Simulation summary

Q: What does ωB97X-D3(BJ) give for the saddle point for the gas-phase AlF3 + PH3 → Al(PH2)F2 + HF protonolysis reaction (singlet PES)?
A: The breaking aluminum–fluorine bond distance is 1.89 Å, the Mayer bond order for the Al-F bond being cleaved is 0.56, the breaking hydrogen–phosphorus bond distance is 1.80 Å, the Mayer bond order for the H-P bond being cleaved is 0.42, the incipient Al–P bond distance is 2.35 Å and the Mayer bond order of the forming Al-P bond is 0.86.

Q: What does ωB97X-D3(BJ) give for the gas-phase ligand-exchange TS for ReF6 + Al(CH3)2Cl → ReClF5 + Al(CH3)2F (on the doublet potential energy surface, step 1 of 2)?
A: The d(Al–F) for the bond formed by the reaction is 1.97 Å and the aluminum-fluorine bond order from Mayer analysis for the bond that the reaction forms is 0.35.

Q: What does ωB97X-D3(BJ) give for the product complex for the gas-phase ligand-exchange reaction ReF6 + AlH(CH3)2 → ReHF5 + Al(CH3)2F (doublet spin state)?
A: The d(Al–F) for the bond formed by the reaction is 1.85 Å and the aluminum-fluorine bond order from Mayer analysis for the bond that the reaction forms is 0.52.